Calculated properties

Within PBE0-D3(BJ) on r²SCAN+rVV10 geometries, the reaction Si-Si + HCl → Si-Cl + H-Si of one molecule with one Si-Si bond in Si-rich hydrogenated amorphous silicon nitride (a-SiN:H, 13 at.% H, Si₅₂N₅₆H₁₆ supercell) (at one 2.43 Å bond picked for a low transition state, with the attacked Si bonded to 1 H, 2 N and 1 Si, and the leaving Si to 3 N and 1 Si at angles of 91°, 98° and 145° to the bond) (remark: the same calculation in r2SCAN+rVV10 missed its lab check on reaction energies; the glass is a bond-switching model) is found to have an E(product) − E(empty glass) − E(free molecule) of -0.44 eV.

Within r²SCAN, Sc migration by the vacancy mechanism in Ta (Im-3m) (on Ta's site, paired with a vacancy of Ta) is found to have a QTAIM charge of Sc in the ground-state configuration of 1.32 e, a m_Sc, lowest-energy state of 0 Bohr magnetons, a relaxation volume Ω_rel of the lowest-energy state of -4.2 Å3 and a minimum Sc-Ta distance in the ground state of 2.87 angstrom.

an N vacancy near the interface of Si3N4 on the polar faces of GaN (6.0 Å into the GaN from interface 2, the N face, (000-1), of GaN against Si3N4, at a site bonded to 4 Ga) was studied in TASK (remark: one site in one model; the same calculation in HSE06 missed its lab check), where its defect effective U parameter centered on charge state +2 equals -0.14 eV, its defect effective U parameter centered on charge state +1 equals 2.67 eV and its defect effective U parameter centered on charge state 0 equals 0.07 eV.

The reaction Al-O + H2O → Al-OH + H-O of one molecule with one Al-O bond in amorphous LaAlO3 (at one 1.71 Å bond picked for a low transition state, with the attacked Al bonded to 4 O, and the leaving O to 1 Al and 2 La at angles of 128° and 130° to the bond) was studied in r²SCAN+rVV10 (remark: not checked against measurements; a learned potential made the glass; other bonds change too; the search is unsure in glasses with a metal; includes a lasting rearrangement of the glass), where its pre-reactive complex energy relative to the separated reactants (free molecule and empty glass) equals -0.28 eV.

Within binary-encounter-Bethe (BEB) theory on G0W0 levels//ωB97X-D3(BJ), gaseous AlCl(NH2) (name: amidochloroaluminium) (remark: not checked against measurements) is found to have a position of the maximum in the electron ionisation cross-section of 64 eV.

Within HSE06, the N-N pair (N_O–N_O) in A-type lanthana (charge +2, spin 1, on the O site with 6 La at a mean 2.73 Å and the O site with 4 La at a mean 2.39 Å, about Cs symmetry, nucleus: La with 6 O at 2.31 to 2.86 Å and 1 N at 2.70 Å, 2.7 Å from the atom with the most spin, mean of 2 alike) is found to have a net unpaired spin inside the atomic Voronoi polyhedron of 0.033 electrons, a PAW-sphere s spin population of the atom of 0.002 electrons, a p-projected spin magnetization within the atom's PAW sphere of 0.006 electrons, a N_d↑ − N_d↓ in the atom's PAW sphere of 0.010 electrons and a f-orbital spin population in the atom's PAW sphere of 0.006 electrons.

An O atom (bonded to 3 In and 1 Zn; 3.29 Å from the defect) at an O vacancy holding one H (charge +1; as H on metal; the missing O was bonded to 4 In; nearest metals In at 1.9 Å, In at 2.4 Å, In at 2.4 Å, In at 2.8 Å and Zn at 3.5 Å) in a-In-Zn-O (cation ratio In:Zn = 2:1) was studied in r²SCAN (remark: not checked against measurements; a learned potential made the glass; without the cell's charged background, about 0.2 eV higher per unit of positive charge; with the core hole its sign may differ), where its O 1s XPS binding energy shift (initial-state approximation) referenced to the mean of all O sites in the defect-free film equals -0.29 eV and its ΔE_B(O 1s, initial state) with respect to the same site in the defect-free cell equals -0.06 eV.

The reaction HF(g) → F(surface) + 1/2 H2(g) on Si(111), each top Si atom capped by one F, after adsorption of 1.7 F nm⁻² (1.15 nm² surface cell) was studied in RPBE//r²SCAN+rVV10 (remark: r2SCAN+rVV10 missed its lab check on metals; a rebuilt layer, which a real surface needn't reach), where its mean energy change of the reaction on going from zero to this coverage equals -0.14 eV.

gaseous In(NCO)2 (name: bis(isocyanato)indium) was studied in G0W0@ωB97X-D3(BJ)//ωB97X-D3(BJ) (remark: not checked against measurements), where its ionization energy of occupied level 13, counted from the highest, degenerate levels grouped equals 33.7 eV.

Within ωB97M-V//ωB97X-D3(BJ), the gas-phase dissociative electron attachment e⁻ + TeMe(OSiMe3) → TeMe⁻ + OSiMe3 (remark: not checked against measurements) is found to have a thermodynamic energy threshold E_thr at 0 K of 1.10 eV.

Within RPBE ΔSCF on r²SCAN+rVV10 geometries, an Al atom (in C4H10AlO; bonded to O and C, and to 2 N and 2 Ti of the surface) of the adsorbed product of the step AlMe2(OiPr) → AlMe(OiPr)* + Me* on clean TiN(100) (coverage = 0.86/nm2) (remark: not checked against measurements; the program warned about the relaxation's electronic state; the product may have lower forms) is found to have a core-level Al 2p3/2 binding-energy shift (relative to Al bonded to O and 2 C in gaseous AlMe2(OiPr), after adding the adsorbate-free surface's work function) of -2.66 eV.

Within PBEsol, interstitial Ag (Agᵢ) in c-boron nitride (in the lowest-energy configuration along its migration path) (remark: not checked against measurements) is found to have a minimum principal component of the elastic dipole tensor for q = 0 (positive = expansive) of 42.3 eV, an intermediate principal elastic dipole component, charge 0 (sign convention: positive = expansive) of 55.3 eV and a highest principal component of the elastic dipole tensor, P_max (charge state 0, positive for expansion of the host) of 74.4 eV.

the reaction Si2H6* + I* → SiH3SiH2* + HI* on Si-terminated TiSi(210) (axes b < c < a) was studied in harmonic transition-state theory on rev-vdW-DF2 (remark: this method missed its lab check on barriers; only an estimate, as no saddle converged), where its log10 of the reverse rate constant in s⁻¹ at 300 °C, per site at unit coverages equals 9.0.

The etch step (*Ge)SiH3 + HCl(g) → *GeH + SiH3Cl(g) (HCl breaking the last Si-Ge back bond) on Ge(111), with one H on each top Ge atom (1.25 nm² cell) was studied in r²SCAN+rVV10, where its change in zero-point energy from the adsorbed reactant to the transition state equals -0.02 eV, its zero-point vibrational energy (ZPVE) contribution to the transition state energy relative to isolated reactants equals 0.01 eV, its ZPE correction to the reactant adsorption energy equals 0.03 eV and its ΔZPE of reaction (isolated reactants to isolated products) equals 0.05 eV.

Within RPA@PBEsol//r²SCAN+rVV10, the reaction O(surface) + 2 HBr(g) → 2 Br(surface) + H2O(g) on initially clean bixbyite Y₂O₃(111) with 0.5 O atoms per nm² each replaced by 2 Br (1.94 nm² surface cell) (remark: not checked against measurements) is found to have a mean energy change of the reaction on going from zero to this coverage of -3.89 eV.

The Ca-F pair (Ca_Hf–Fᵢ) in m-hafnia (M_tot = 1 μ_B at q = -2, M_tot = 0 μ_B at q = -3, metastable state at q = -3) was studied in HISS (remark: one charge is never the lowest (negative U); such values missed their lab check), where its reorganisation energy λ for q = -2, starting at the q = -3 equilibrium geometry equals 1.65 eV, its Huang–Rhys factor S for relaxation in charge state -2 from the geometry of charge state -3 equals 45, its accepting-mode phonon energy ħΩ for charge state -2, along the -2/-3 configuration coordinate equals 33 meV, its reorganisation energy λ for q = -3, starting at the q = -2 equilibrium geometry equals 1.91 eV, its Huang–Rhys factor S for relaxation in charge state -3 from the geometry of charge state -2 equals 53 and its accepting-mode phonon energy ħΩ for charge state -3, along the -2/-3 configuration coordinate equals 33 meV.

interstitial H in amorphous In-W oxide (In:W = 5:1) (mean over sites, Fermi level at the conduction band minimum, against ½H2) was studied in HSE06 (relaxed in HSE06) (remark: a learned potential made the glass; not checked against measurements; single trapped electrons weren't searched, and may be lower in hybrids), where its formation energy of the defect in the +1 charge state equals -0.55 eV, its formation energy of the defect in the -1 charge state equals 0.10 eV and its defect formation energy ΔE_f(q = -1) with q = -1 limited to hydride geometries equals 0.89 eV.

An O atom (bonded to 3 Ga; 3.83 Å from the defect) at an O vacancy holding one H (charge +1; as H on metal; the missing O was bonded to 3 Ga; nearest metals Ga at 2.0 Å, Ga at 2.0 Å, Ga at 2.2 Å, Ga at 3.1 Å and Ga at 3.3 Å) in amorphous Ga2O3 was studied in LAK on r²SCAN geometries (remark: such values missed their lab check; a learned potential made the glass), where its NQCC C_Q for ¹⁷O equals 5.35 MHz.

An N atom (bonded to 2 C and Ta; one of 2 alike) of intact adsorbed Ta(NMe2)5 on clean Mo(110) (coverage = 0.89/nm2) was studied in RPBE ΔSCF on r²SCAN+rVV10 geometries (remark: not checked against measurements; partly dissociated, with a bond stretched by over 18%; at best metastable, as a reacted form is lower; the hole is probably overscreened in this small cell; a charge-transfer final state, so the main line may lie higher), where its core-level N 1s binding-energy shift (relative to N bonded to 2 C and Ta in gaseous Ta(NMe2)5, a mean over 5 such atoms, after adding the adsorbate-free surface's work function) equals -0.40 eV.

wurtzite ZnS with Ca on 8.33% of the cation sites (stress-free, one quasi-random Zn44Ca4S48 cell) was studied in r²SCAN+rVV10, where its density ρ equals 3.935 g/cm3, its effective polar phonon frequency for E ⊥ c equals 274 cm-1 and its effective polar phonon frequency along c equals 256 cm-1.

Within PBEsol + harmonic transition-state theory on rescaled r²SCAN geometries and vibrations, Oᵢ migration in tungsten mononitride (Pm3̄m) (host N pushed off its site and replaced by O in the relaxed initial state) (remark: not checked against measurements; the lowest interstitial has a host atom off its site, which may take a high barrier to reach; in the undisturbed crystal it would dissolve less, bind to vacancies much more strongly and perhaps move faster; the barrier for three-dimensional diffusion is at rougher settings; one hop wasn't confirmed by a DFT saddle, so a barrier may be higher; a lower path may have been missed; reaching this path from the most stable site may cost more) is found to have a log10 of the diffusion coefficient in m²/s at 100 °C of -81.6, a log10 of the diffusion coefficient in m²/s at 400 °C of -48.3, a log10 of the diffusion coefficient in m²/s at 800 °C of -32.8, an Arrhenius activation energy E_a of diffusion at 400 °C of 5.53 eV and a common logarithm of the diffusion frequency factor D₀ in m²/s at 400 °C of -6.8.

One impact of a neutral 5 eV Cl atom on clean Ru(0001) (normal incidence, impact parameter 0.77 Å to a topmost Ru and 1.30 Å to a second Ru 2.0 Å below the top, T = 0 K) was studied in r²SCAN (remark: not checked against measurements; one trajectory, not a mean), where its post-impact energy change, relaxed slab holding the Cl plus departed species at rest, referenced to the pristine slab plus free projectile equals -3.89 eV.

The As-C pair (As_Si–C_O) in quartz (silica) (P3₂21) (M_tot = 2 μ_B at q = +3, M_tot = 1 μ_B at q = +2, metastable state at q = +2) was studied in HSE06 (remark: it has rearranged away from the named sites; one charge is never the lowest (negative U); the same atoms are lower as another defect; the spin is unsure; the pair isn't bound at some charges; an unsure charge correction; such values missed their lab check), where its reorganisation energy λ for q = +3, starting at the q = +2 equilibrium geometry equals 1.33 eV, its Huang–Rhys factor S for relaxation in charge state +3 from the geometry of charge state +2 equals 47, its accepting-mode phonon energy ħΩ for charge state +3, along the +3/+2 configuration coordinate equals 23 meV, its reorganisation energy λ for q = +2, starting at the q = +3 equilibrium geometry equals 1.63 eV, its Huang–Rhys factor S for relaxation in charge state +2 from the geometry of charge state +3 equals 46 and its accepting-mode phonon energy ħΩ for charge state +2, along the +3/+2 configuration coordinate equals 30 meV.

Hf-site Mn (Mn_Hf) in 1T-hafnium disulfide (P3̄m1) was studied in r²SCAN+rVV10, where its number of singly occupied orbitals in the 0 charge state equals 3, its number of singly occupied orbitals in the -1 charge state equals 4, its local magnetic moment on the Mn atom in charge state 0, within its PAW sphere equals 3.21 Bohr magnetons and its local magnetic moment on the Mn atom in charge state -1, within its PAW sphere equals 3.80 Bohr magnetons.

Within ωB97M-V//ωB97X-D3(BJ), the product complex of the gas-phase abstraction Sc(N(CH3)2)3 + NH2 → Sc(CH3NCH2)(N(CH3)2)2 + NH3 (doublet) (remark: not checked against measurements) is found to have an enthalpy minus the summed enthalpies of the isolated reactants, all at 298 K of -199.6 kJ/mol.

Within ωB97M-V//ωB97X-D3(BJ), the gas-phase dissociation AlMe2(hmds) → AlMe2 + hmds (hmds: bis(trimethylsilyl)amido) (remark: not checked against measurements) is found to have a dissociation energy at 0 K of 4.97 eV.

Within harmonic transition-state theory on RPBE//rev-vdW-DF2, the reaction Zr(C2H5)Cp2Cl* → Zr(C2H4)Cp2Cl* + H* on Al-terminated D023-ZrAl3(110) is found to have a log10 of the forward rate constant in s⁻¹ at 200 °C of 1.1, a log10 of the forward rate constant in s⁻¹ at 300 °C of 3.0, a log10 of the forward rate constant in s⁻¹ at 400 °C of 4.4 and a log10 of the reverse rate constant in s⁻¹ at 300 °C, per site at unit coverages of 5.1.

The reaction 1/2 H2(g) → H(surface) on initially clean Ag(111) after adsorption of 6.9 H atoms per nm² (0.86 nm² surface cell) was studied in RPBE//r²SCAN+rVV10 (remark: r2SCAN+rVV10 missed its lab check), where its mean energy change of the reaction on going from zero to this coverage equals 0.32 eV and its incremental reaction energy, averaged from 4.6 per nm² up to this coverage equals 0.31 eV.

Al(CH₃)I* dissociating to AlI* + CH₃* on Al/Cu-terminated θ-CuAl₂ (101) was studied in optB88-vdW//rev-vdW-DF2 (remark: the same calculation in rev-vdW-DF2 missed its lab check), where its activation energy from the adsorbed reactant equals 0.80 eV.

CH₃NH₂(a) → CH₃NH(a) + H(a) on Ti₅Si₃(0001)-Si/Ti was studied in RPBE//rev-vdW-DF2 (remark: not checked against measurements; the program warned about an electronic state), where its Δ_rE for separately adsorbed species equals -1.27 eV.

An O atom (neighbours In at 2.01 Å (which has 4 O), Zn at 2.01 Å (4 O), Zn at 2.12 Å (4 O), Zn at 2.27 Å (4 O); 2.29 Å from the defect) at an O vacancy (charge 0; the missing O was bonded to 1 In and 3 Zn; nearest metals Zn at 1.7 Å, Zn at 1.9 Å, Zn at 2.0 Å, In at 2.6 Å and Zn at 3.1 Å) in a-In-Zn-O (cation ratio In:Zn = 1:5) was studied in r²SCAN with a full core hole (remark: such values missed their lab check; a learned potential made the glass; it may ionize in a larger cell), where its O K-edge onset energy relative to that of the same atom in the defect-free cell equals -0.72 eV and its change in oxygen K-edge X-ray absorption centroid energy from that of the same atom without the defect equals -0.54 eV.

Within HSE06, the Li-S pair (Li_Ga–S_N) in gallium nitride (charge +1, spin 1, about Cs symmetry, nucleus: Li with 3 N at 1.88 to 2.13 Å, 1 S at 2.29 Å and 1 Ga at 2.69 Å, part of the defect, 2.12 Å from the atom with the most spin) is found to have a quadrupole coupling constant χ(⁷Li) of 0.30 MHz, a η_EFG of 0.02, a net unpaired spin inside the atomic Voronoi polyhedron of 0.066 electrons, a PAW-sphere s spin population of the atom of 0.002 electrons and a p-projected spin magnetization within the atom's PAW sphere of 0.007 electrons.